Computed values

pristine amorphous Al2O3 surface, ligand transfer O* + NbF5 → O-NbF4* + F*, which hands F to a top Al atom (originally bonded to 3 O), 1.11 nm² cell by r²SCAN+rVV10 (remark: one patch of a glass that a learned potential made) → fluorine-aluminum distance in the transition-state geometry, for the bond that forms 1.67 Å, niobium-oxygen distance in the transition-state geometry, for the bond that forms 1.88 Å, niobium-fluorine distance in the transition-state geometry, for the bond that breaks 3.27 Å, lower bound on the imaginary-mode wavenumber of the transition state 43 1/cm